Simulation summary

Within r2SCAN+rVV10, a t-Hf0.5Zr0.5O2 (110) slab in vacuum (P42/nmc, 6 cation layers) (indexed on a 3.6 × 3.6 × 5.2 Å cell, Hf and Zr in alternate planes, with 1 × (3 O replaced by 2 N) on each face per 26 Å² cell) (remark: not checked against measurements; the film left that phase as it relaxed, and what it became depends on the search) is found to have a surface excess stress per side of the slab, parallel to the 5.06 Å cell axis (negative if compressive) of -1.09 N/m, an excess in-plane normal force per unit width per face perpendicular to the 5.06 Å cell edge (positive in tension) of 1.29 N/m and an absolute excess shear stress per surface along the 5.06 Å lattice vector of 4.55 N/m.
an unsupported (100) nanosheet comprising 2 cationic layers of orthorhombic Pca21-ZrO2 (polar axis c, bare) was studied in r2SCAN+rVV10 (remark: not checked against measurements; the film left that phase as it relaxed, and what it became depends on the search), where its surface excess stress per side of the slab, parallel to the 5.06 Å cell axis (negative if compressive) equals 1.24 N/m, its excess in-plane normal force per unit width per face perpendicular to the 5.06 Å cell edge (positive in tension) equals 1.42 N/m and its absolute excess shear stress per surface along the 5.06 Å lattice vector equals 5.74 N/m.